RPBE run on Ni at the Σ3(111)[1-10] symmetric tilt CTB of fcc Cu, 1.51 solute atoms/nm² (remark: the same calculation in r2SCAN missed its lab check; the solute's site lies off the boundary plane) finished: E_seg at the most stable site (reference: most stable site in bulk Cu, negative = bound) = 0.01 eV
r2SCAN run on Sn diffusion along the Cu(111)/N-terminated TiN(111) coincidence interface, near-coincidence 4:3 cell, rotated through 30°, TiN layer under -2.4% and -2.4% in-plane strain (remark: this method missed its lab check; an idealized interface) finished: ΔE_seg (reference: most stable solute site in bulk Cu, negative = segregation favored) = -0.05 eV
RPBE run on Ti diffusion along the coincidence interface of Cu(111) with bcc Ta(110), 14:10 surface unit cells, twist angle 10.2°, in-plane strain in Ta of 3.1% and -2.7% (remark: the same calculation in r2SCAN missed its lab check; an idealized interface) finished: ΔE_seg (reference: most stable solute site in bulk Cu, negative = segregation favored) = -0.32 eV